Computed values

amorphous HfO2 surface bearing 6.7 OH groups per nm², reaction HfCl4 → HfCl3* + Cl* at a full inhibitor layer of butanoic acid (bound by nPrCOOH + OH* → C4H7O2* + H2O; 5.0 per nm²), 1.19 nm² supercell, gas pressure 10 Pa by transition-state theory on r²SCAN+rVV10 (remark: not checked against measurements; from a constrained structure, not a true saddle; in the adsorbed product the ligand only bridges to the surface; one patch of a glass that a learned potential made; other bonds change too; the inhibitors move aside, over an unknown barrier; the top may be a constrained point on the way into the layer; the top of the way in, as none of the reaction's own was located; with estimated vibrations) => lg(k_rev/s⁻¹), T = 250 °C -1.2
Co (0001), bare, reaction RuCp2 → C10H9Ru* + H* (by C-H scission; RuCp2 = bis(cyclopentadienyl)ruthenium), 0.84 nm² supercell, gas pressure 10 Pa by transition-state theory on r²SCAN+rVV10 (remark: this method missed its lab check on sticking probabilities; a higher saddle may lie on the way; with estimated vibrations) => lg(k_rev/s⁻¹), T = 250 °C 4.0, log10 of the reaction probability per impingement at T = 250 °C 0.0
clean TiN(100), reaction [C6H9]* + RuO4 → [C6H9]O2RuO2* at a full inhibitor layer of 1-hexyne (bound by BuCCH → C6H9* + ½ H2; 5.6 per nm²), 1.78 nm² supercell, gas pressure 10 Pa by transition-state theory on r²SCAN+rVV10 (remark: not checked against measurements; from a constrained structure, not a true saddle; its electronic state is in doubt; other bonds change too; the rate leaves out the wait in a deeper state, so may be far too fast; the top may be a constrained point on the way into the layer; with estimated vibrations) => lg(k_rev/s⁻¹), T = 250 °C -42.9, log10 of the reaction probability per impingement at T = 250 °C 0.0
GaN(0001), with OH on three in four of the top Ga atoms and H2O on the rest, reaction O-H* + MoO2Cl2 → O-MoO2Cl* + HCl, 1.05 nm² cell, gas at 10 Pa by transition-state theory on ωB97M-V//r²SCAN+rVV10 (remark: r2SCAN+rVV10 missed its lab check on sticking probabilities; a lower path may exist; other bonds change too; the polar slab has an unscreened field; the slab has a lower form) => lg(k_rev/s⁻¹), T = 250 °C 9.9, log10 of the reaction probability per impingement at T = 250 °C -4.2
Mo(110) with a (2×1) overlayer of 0.5 ML O in threefold hollow sites, reaction HfCp(NMe2)3 → C11H22HfN3* + H* (by C-H scission, on the surface's metal atoms; HfCp(NMe2)3 = (cyclopentadienyl)tris(dimethylamido)hafnium), 1.12 nm² supercell, gas pressure 10 Pa by transition-state theory on optB88-vdW//r²SCAN+rVV10 (remark: r2SCAN+rVV10 missed its lab check on sticking probabilities; a lower path may exist; other bonds change too; with estimated vibrations) => lg(k_rev/s⁻¹), T = 250 °C -0.7, log10 of the reaction probability per impingement at T = 250 °C 0.0
Ru (0001), bare, reaction C12H28NSi* → CH2* + C11H26NSi* at a full inhibitor layer of (dimethylamino)dimethyl(octyl)silane (bound by SiMe2(nOct)(NMe2) → SiC12H28N* + ½ H2; 1.9 per nm²), 1.57 nm² supercell by transition-state theory on rev-vdW-DF2//r²SCAN+rVV10 (remark: r2SCAN+rVV10 missed its lab check on layers' densities and losses; some of the layer's molecules broke further as it was packed; the products may lie far above their lowest places; the reference surface relaxed to a lower form; with estimated vibrations) => lg(k_rev/s⁻¹), T = 250 °C 10.3
β-Si3N4(0001) with 6.0 OH and 6.0 NH per nm², carrying the product of O-H* + Mo(PhEt)2 → O-Mo(PhEt)(PhEt·H)*, reaction Mo(PhEt)(PhEt·H)* + H2 → MoH(PhEt)(PhEt·H)* + H* (with that H on an atom that held the fragment), 1.50 nm² cell, gas at 10 Pa by transition-state theory on HSE06-D3(BJ)//r²SCAN+rVV10 (remark: not checked against measurements; a lower path may exist; a product has no bond to the surface, and might desorb; other bonds change too; the reference surface relaxed to a lower form; the slab has a lower form; the surface rearranged as it relaxed) => lg(k_rev/s⁻¹), T = 250 °C -1.0
clean NiAl(110), reaction Ru(dmbd)(CO)3 → Ru(dmbd)(CO)2* + CO* (Ru(dmbd)(CO)3 = tricarbonyl(2,3-dimethylbutadiene)ruthenium), 0.92 nm² supercell, gas pressure 10 Pa by transition-state theory on rev-vdW-DF2//r²SCAN+rVV10 (remark: this method missed its lab check on sticking probabilities; a higher saddle may lie on the way) => lg(k_rev/s⁻¹), T = 250 °C 5.1
bare NiSi(010), in the setting Pnma, whose b is the shortest axis, reaction C5H14NSi* → CH2* + C4H12NSi* at a full inhibitor layer of (dimethylamino)trimethylsilane (bound by SiMe3(NMe2) → SiC5H14N* + ½ H2; 0.9 per nm²), 1.13 nm² cell by transition-state theory on r²SCAN+rVV10 (remark: this method missed its lab check on layers' densities and losses; the products may lie far above their lowest places; the slab has a lower form; with estimated vibrations) => lg(k_rev/s⁻¹), T = 250 °C 3.9
amorphous Al2O3 at 7.2 OH·nm⁻² bearing the O-Ru(EtCp)* species left when Ru(EtCp)(dmpd) reacts with O-H* and loses its dmpd ligand as Hdmpd, reaction Ru(EtCp)* + H2 → RuH(EtCp)* + H* (with that H on an atom that held the fragment), 1.11 nm² supercell, gas pressure 10 Pa by transition-state theory on r²SCAN+rVV10 (remark: not checked against measurements; one patch of a glass that a learned potential made; the slab has a lower form) => lg(k_rev/s⁻¹), T = 250 °C 9.1
silicon (100)-(2×1) surface in which every dimer carries one OH group and one hydrogen atom (OH always on the same side of the row), reaction O-H* + HfCp(NMe2)3 → O-Hf(C5H5)(NMe2)2* + HNMe2 (HfCp(NMe2)3 = (cyclopentadienyl)tris(dimethylamido)hafnium), 1.18 nm² supercell, gas pressure 10 Pa by transition-state theory on rev-vdW-DF2//r²SCAN+rVV10 (remark: this method missed its lab check on sticking probabilities) => lg(k_rev/s⁻¹), T = 250 °C 8.5, log10 of the reaction probability per impingement at T = 250 °C 0.0
W (110), bare, reaction MoF6 → MoF5* + F* at a full inhibitor layer of butanethiol (bound by BuSH → C4H9S* + ½ H2; 6.1 per nm²), 1.48 nm² supercell, gas pressure 10 Pa by transition-state theory on optB88-vdW//r²SCAN+rVV10 (remark: not checked against measurements; each molecule is taken to wait as the bound ion; from a constrained structure, not a true saddle; other bonds change too; the inhibitors move aside, over an unknown barrier; the top may be a constrained point on the way into the layer; with estimated vibrations) => lg(k_rev/s⁻¹), T = 400 °C -1.9, log10 of the reaction probability per impingement at T = 400 °C -9.1